Simulation summary

According to DFT-r2SCAN, Ag₅Al₆ [C2/m] has a D_calc of 6.44 g/cm³, an energy relative to competing phases of 28 meV atom⁻¹, an energy of cohesion of 3.27 eV per atom and a total DOS at the Fermi energy of 0.29 per eV per atom. According to r²SCAN+U, Pb₂CoWO₆ [C2/m] has a D_calc of 9.78 g/cm³ and an energy relative to competing phases of 19 meV atom⁻¹. According to DFT-r2SCAN, Th₂SbN₂ [I4/mmm] has a D_calc of 8.94 g/cm³, an energy relative to competing phases of -27 meV atom⁻¹, an energy of cohesion of 6.53 eV per atom and a total DOS at the Fermi energy of 0.17 per eV per atom. Measurements on Th2SbN2 (I4/mmm) find a density of 9.17 g/cm³ ((Na0.25Bi0.75)2O2Cl type, X-ray density). At the DFT-r2SCAN level, wurtzite HgSe shows a D_calc of 7.85 g/cm³, an energy relative to competing phases of 9 meV atom⁻¹, an energy of cohesion of 1.75 eV per atom and a total DOS at the Fermi energy of 0.01 per eV per atom. Experimentally, HgSe (F-43m) has a cohesive energy of 344 kJ/mol (heats of formation). Experimentally, HgSe (tiemannite, F-43m) has a density of 8.24 g/cm³ (calculated from X-ray cell). According to DFT-r2SCAN, ZnSnN₂ [P3m1] has a D_calc of 7.22 g/cm³, an energy relative to competing phases of 134 meV atom⁻¹ and an energy of cohesion of 3.51 eV per atom. At the DFT-r2SCAN level, Ba₃Sc₄O₉ [R3̄c] shows a D_calc of 5.30 g/cm³ and an energy of cohesion of 6.51 eV per atom. At the DFT-r2SCAN level, MnCoGa [P3̄m1] (spin-restricted) shows a D_calc of 9.03 g/cm³, an energy of cohesion of 3.35 eV per atom and a total DOS at the Fermi energy of 2.163 per eV per atom. At the r²SCAN+D4 level, Bi₂SeS₂ [R3̄m] shows a D_calc of 6.80 g/cm³ and an energy relative to competing phases of 42 meV atom⁻¹.